When the (100) Pt3Pb3Bi4 surface (P4/m, tetragonal) is calculated with r²SCAN, the surface energy σ is 0.5 J/m². When CuGa7Ti8O28 (P1, triclinic) is calculated with HSE, the density is 4.12 g/cm^3. When NaGd2Al3Si2O12 (I4_1/acd, tetragonal) is calculated with HSE, the calculated minimum direct energy gap is 5.77 eV. When HfTi2PbC2 (P63/mmc) is calculated with r²SCAN, the average surface energy γ_avg of the Wulff particle is 1.74 J/m², the fractional area of the dominant set of symmetry-equivalent faces on the Wulff polyhedron is 45 %, the Wulff shape flatness is 1.13, the elongation of the Wulff shape is 1, the sphericity of the equilibrium crystal shape is 0.91 and the 5 nm particle formation energy is -0.632 eV atom⁻¹. When an interstitial hydrogen atom (H_i) in GdMgAlO4 (P2_1/c, monoclinic) is calculated with r²SCAN (remark: may include the filling of a band), the single-atom hydrogen binding energy in the host is -2.18 eV. We ran r²SCAN on WIr (Pmma) and found that its bulk modulus B is 354 GPa. We ran r²SCAN on the (11-1) beta-HfMo2O8 surface and found that its surface energy σ is 0.6 J/m². When the (100) surface of ZrWMo (Imma) is calculated with GGA-PBEsol, the surface energy σ is 3.1 J/m².